Simulation summary

Crystal; System; Method; Remark; E_B(Hf 4f7/2) (adsorbate-free surface E_vac = 0, calibrated to one experimental line) [eV]
bare, unpassivated (-111) surface of the monoclinic polymorph of HfO2; "surface Hf atom (bonded to 6 O, and to N of the adsorbate; 1.2 Å below the adsorbate-free surface's top heavy atom) beside reacted SiMe3(NHSiMe3) (split into C3H9Si (on O) and C3H10NSi (on Hf)), coverage 0.76 per nm²"; r2SCAN ΔSCF on r2SCAN+rVV10 geometries; "its lab check passed, but had no case like this; its calibration, in a metal, may not carry over; other products may be lower; less sure for a transition metal in a compound"; 21.25